DFT results

Within r²SCAN on HSE06 geometries, Ru on Si's site in 3C-SiC in F-43m (3C polytype, charge +1, spin 1/2, about D2d symmetry, nucleus: Ru with 4 C at 1.96 Å, part of the defect and with the most spin) is found to have a net spin on the atom (in its Voronoi cell) of 0.651 electrons.

A Mn-on-Zr substitution in m-zirconium(IV) oxide (charge 0, spin 3/2, about C1 symmetry, nucleus: Mn with 6 O at 1.84 to 2.16 Å, part of the defect and with the most spin) was studied in DD-PBE0 on HSE06 geometries, where its net spin on the atom (in its Voronoi cell) equals 3.034 electrons.

Within HSE06, a defect pair of a substitutional Pt dopant and a substitutional Zn dopant in Si (elemental silicon) (charge -1, spin 1/2, about Cs symmetry, nucleus: Si with 1 Pt at 2.34 Å and 3 Si at 2.35 to 2.36 Å, 2.34 Å from the atom with the most spin) (remark: sensitive to the k-mesh) is found to have a net spin on the atom (in its Voronoi cell) of 0.191 electrons, a net s spin on the atom (in its PAW sphere) of 0.012 electrons and a net p spin on the atom (in its PAW sphere) of 0.068 electrons.

Within HSE06, a defect pair of a Mg-on-Hf substitution and an Y-on-Hf substitution in m-hafnium(IV) oxide (charge 0, spin 1/2, about C1 symmetry, nucleus: Y with 7 O at 2.16 to 2.39 Å, part of the defect, 3.23 Å from the atom with the most spin) is found to have a net spin on the atom (in its Voronoi cell) of 0.003 electrons, a net p spin on the atom (in its PAW sphere) of 0.002 electrons, a net d spin on the atom (in its PAW sphere) of 0.002 electrons and a net f spin on the atom (in its PAW sphere) of 0.001 electrons.

La on Hf's site next to a vacancy of O in HfZrO4 in Pc (polar orthorhombic phase, Hf and Zr in alternate (001) planes, charge -2, spin 1/2, on the O site with 2 Hf and 1 Zr at a mean 2.11 Å, about C1 symmetry, nucleus: Zr with 6 O at 2.05 to 2.38 Å, 5.06 Å from the atom with the most spin) was studied in r²SCAN on HSE06 geometries, where its net spin on the atom (in its Voronoi cell) equals 0.007 electrons.

Within DD-PBE0 on HSE06 geometries, a Cd-on-Si substitution in zinc blende Si0.5Ge0.5 in #216 (an ordered alloy, charge 0, spin 1, about C3v symmetry, nucleus: Si with 4 Ge at 2.40 Å, 5.96 Å from the atom with the most spin, mean of 6 alike) (remark: the ground state is unsure; probably depends on the cell's size) is found to have a net spin on the atom (in its Voronoi cell) of 0.017 electrons.

Within PBEsol on HSE06 geometries, Co on Al's site in alpha-Al2O3 in R-3c (charge +1, spin 1/2, about C3 symmetry, nucleus: Co with 6 O at 1.86 to 1.90 Å, part of the defect and with the most spin) is found to have a net spin on the atom (in its Voronoi cell) of 0.753 electrons.

A defect pair of a Mg-on-In substitution and a P antisite on the In site in InP (indium monophosphide) (charge 0, spin 1/2, about C1 symmetry, nucleus: P with 3 P at 2.23 to 2.27 Å, part of the defect, 2.64 Å from the atom with the most spin) was studied in HSE06, where its net spin on the atom (in its Voronoi cell) equals 0.172 electrons, its net s spin on the atom (in its PAW sphere) equals 0.096 electrons, its net p spin on the atom (in its PAW sphere) equals 0.054 electrons and its net d spin on the atom (in its PAW sphere) equals 0.001 electrons.

Within DD-PBE0 on HSE06 geometries, Hg on Si's site in alpha-quartz SiO2 in P3221 (charge -1, spin 1/2, about C2 symmetry, nucleus: Hg with 4 O at 1.98 to 2.20 Å, part of the defect and with the most spin) is found to have a net spin on the atom (in its Voronoi cell) of 0.244 electrons.

Al on Y's site next to interstitial H in cubic Y2O3 in Ia-3 (charge +2, spin 1/2, on the Y site with 6 O at a mean 2.28 Å, about C1 symmetry, nucleus: Al with 4 O at 1.80 to 1.82 Å, part of the defect, 3.09 Å from the atom with the most spin) was studied in HSE06, where its net spin on the atom (in its Voronoi cell) equals -0.005 electrons, its net p spin on the atom (in its PAW sphere) equals -0.001 electrons and its net d spin on the atom (in its PAW sphere) equals -0.001 electrons.